{"formula": "Y2BiSbO6", "sg": "R3", "xc": "PBEsol", "average electron effective mass [m₀]": 0.82}
{"formula": "S4 Sn1 Zr1", "sg": "C2/m", "case": "sheet, 2 layers thick", "xc": "HSE06+D3(BJ)", "average electron effective mass [m₀]": 0.70}